Calculated properties

With rev-vdW-DF2, we obtain for Al(CH3)2ClI* on Al/Cu-terminated η2-CuAl(001), Miller indices in the b < c < a setting (remark: this method missed its lab check) a ΔE_form, energy zero set by solid Al and CH4, HCl, HI and H2 gases of -3.01 eV. With optB88-vdW//rev-vdW-DF2, we obtain for atomic H adsorbed on Al/Co-terminated CoAl(110) precovered with 7.7 CH3 per nm² (0.91 nm² cell) (remark: the same calculation in rev-vdW-DF2 missed its lab check on clean surfaces) a formation energy referenced to gas-phase H2 of -0.42 eV and a ΔE_ads relative to the clean surface (positive = weaker adsorption) of 0.26 eV. Calculations on O-site N near the a-Al2O3/a-InGa3Zn2O8 interface (6.3 Å into the amorphous InGa3Zn2O8 from interface 1, at a site bonded to 1 Ga + 2 In + 1 Zn, Fermi level at the VBM of amorphous InGa3Zn2O8, against N2 molecules and O2 molecules) with HISS (remark: one site in one model; not checked against measurements) yield a defect formation energy in charge state 0 of 4.95 eV and a defect formation energy in charge state -1 of 7.44 eV. With optB88-vdW//rev-vdW-DF2, we obtain for SiFCH3 adsorbed on Mo/Si-terminated tetragonal MoSi2(110) (remark: the same calculation in rev-vdW-DF2 missed its lab check) a formation energy (gas-phase reference states: CH4, SiH4, HF, H2) of -1.69 eV. With r²SCAN+rVV10//rev-vdW-DF2, we obtain for SiH3SiH2SiH2 adsorbed on a Co/Si-terminated CoSi(100) slab already carrying 0.6 iPr-dad per nm² (1.56 nm² cell, iPr-dad: 1,4-diisopropyl-1,4-diazabutadiene) (remark: the same calculation in rev-vdW-DF2 missed its lab check on clean surfaces; an adsorbed state may be short-lived; the slab's lower magnetic state isn't used) a formation energy relative to SiH4(g) and H2(g) of -4.03 eV. With RPBE//rev-vdW-DF2, we obtain for CH2C(O)CCHCHC on the (111) surface of platinum (remark: the same calculation in rev-vdW-DF2 missed its lab check) a formation energy taking CH4(g), H2O(g) and H2(g) as reference states of 9.23 eV. Calculations on Ga-on-As substitution close to the Al2O3/In0.5Ga0.5As(001) interface, In0.5Ga0.5As cation-terminated (5.0 Å into the In0.5Ga0.5As from interface 1, the upper cation-terminated (001) face of In0.5Ga0.5As against Al2O3, at a site bonded to 2 Ga + 2 In, Fermi level at the VBM of In0.5Ga0.5As, against α-Ga and grey As) with HISS (remark: one site in one model; a hybrid's energy for a metal is a doubtful reference; not checked against measurements) yield a defect formation energy in charge state 0 of 2.43 eV, a defect formation energy in charge state -1 of 2.94 eV and a defect formation energy in charge state -2 of 3.85 eV. Calculations on adsorbed ZrBr2 on the Al-terminated ZrAl3(110) slab in the D0₂₃ structure with r²SCAN+rVV10//rev-vdW-DF2 (remark: the same calculation in rev-vdW-DF2 missed its lab check) yield an energy of formation from Zr(s), HBr(g) and H2(g) of -4.45 eV. With RPBE//rev-vdW-DF2, we obtain for CH2CHCH2 on the (100) surface of iridium (remark: the same calculation in rev-vdW-DF2 missed its lab check) a formation energy relative to CH4(g) and H2(g) of 2.48 eV. With DD-PBE0, we obtain for an O vacancy holding one H in amorphous In-W-Zn oxide (In:W:Zn = 3:1:2) (mean over sites, Fermi level at the conduction band minimum, against ½O2 and ½H2) (remark: a learned potential made the glass; not checked against measurements; single trapped electrons weren't searched, and may be lower in hybrids; at some sites another trap is over 1 eV lower) a formation energy in charge state -1 of 3.31 eV. With RPBE//rev-vdW-DF2, we obtain for CHOH on CH2CHCHCH2-precovered Ru(0001) (2.0 CH2CHCHCH2/nm²) (A = 1.02 nm²) (remark: the same calculation in rev-vdW-DF2 missed its lab check on clean surfaces; an adsorbed state may be short-lived) a formation energy taking CH4(g), H2O(g) and H2(g) as reference states of 2.24 eV and a ΔE_ads relative to the clean surface (positive = weaker adsorption) of 0.27 eV. Calculations on Al_Si near the SiO2/Al0.25Ga0.75N polar-face interfaces (3.8 Å into the amorphous SiO2 from interface 2, the N face, (000-1), of Al0.25Ga0.75N against SiO2, at a site bonded to 4 O, Fermi level at the VBM of Al0.25Ga0.75N, against fcc Al and Si) with HSE06 (remark: one site in one model; a hybrid's energy for a metal is a doubtful reference; not checked against measurements) yield a defect formation energy in charge state 0 of 2.60 eV and a defect formation energy in charge state -1 of 3.03 eV. With HSE06, we obtain for Hf-site Zn near the a-HfO2/a-In3GaZn2O8 interface (d = 2.0 Å from interface 1 (a-HfO2 side), 8-coordinated by O, EF = EV of a-In3GaZn2O8, reservoirs hcp Zn and hcp Hf) (remark: one site in one model; includes a wider rearrangement of the stack; a hybrid's energy for a metal is a doubtful reference; not checked against measurements) a defect formation energy in charge state 0 of 8.69 eV. With DD-PBE0, we obtain for the N_O defect in a-Ga-Zn-O (Ga/Zn = 5/1) (O position with first-shell Ga at 1.84, 1.86, 2.01 Å in the undefected host, EF at the CB minimum, (1/2)N2 and (1/2)O2 as energy references) (remark: a learned potential made the glass; not checked against measurements, and a related check on crystals missed; one site in one model; may include the glass's own relaxation; includes a lasting rearrangement of the glass) a formation energy in charge state +1 of 7.14 eV. Calculations on CF2C(O)CHC(CF)O adsorbed on Al/Cu-terminated θ-CuAl2 (101) slab with rev-vdW-DF2 (remark: this method missed its lab check) yield a formation energy (gas-phase reference states: H2O, CH4, HF, H2) of 8.09 eV. With HISS, we obtain for an O vacancy near the interface of Al2O3 on In-terminated InAs(001) (1.8 Å into the amorphous Al2O3 from interface 2, the lower cation-terminated (001) face of InAs against Al2O3, at a site bonded to 3 Al, Fermi level at the VBM of InAs, against O2 molecules) (remark: one site in one model; the defect moves or rebonds away from this site; not converged with the cell's size; a lower structure may be missing; not checked against measurements) a defect formation energy in charge state +2 of 0.72 eV.